{"compound": "NaMnP", "space_group": "P4/nmm", "method": "r2SCAN", "specific heat capacity at constant volume cV (T = 298 K) [J/(g K)]": 0.634}
{"compound": "Ba2MgC6O6N6", "space_group": "R-3", "system": "at a temperature of 600 K", "method": "r2SCAN", "phonon frequency below which 50% of the heat is carried for a grain size of 100 nm [cm-1]": 74, "phonon frequency below which 90% of the heat is carried for a grain size of 100 nm [cm-1]": 183}